With RPBE, we obtain for pseudomorphic Mo on Mg(0001) (remark: the same calculation in r2SCAN+rVV10 missed its lab check on wetting) a formation energy per atom of monolayer 1 relative to the unstrained bulk metal (negative = wetting) of 2.55 eV, a formation energy per atom of monolayer 2 relative to the unstrained bulk metal of -0.83 eV, a formation energy per atom of monolayer 3 relative to the unstrained bulk metal of 1.10 eV, an areal energy cost of depositing the first monolayer from the bulk metal (negative if favorable) of 4.52 J m-2, an energy released per atom on forming the first monolayer from free gas-phase atoms (positive if exothermic) of 3.10 eV and an energy per atom to bury the first monolayer beneath the top substrate layer of -0.91 eV. Calculations on Ge–Ge bond oxidation in Ge(GeH3)(OH)2-GeH3 (a germanium cluster model) by Cl2 in aqueous solution (oxidation by a one-step mechanism, 1 mol dm⁻³ etchant, 3 explicit water molecules added) with LC-ωPBE-D3(BJ)/SMD//B3LYP-D4 (remark: this method missed its lab check; the change with temperature is unreliable; ωB97M-V's barriers for Ge and SiGe are far above those from measured etch rates) yield a base-10 logarithm of the per-bond Eyring rate in s⁻¹ at 80 °C and an etchant concentration of 1 mol L⁻¹ of -3.7.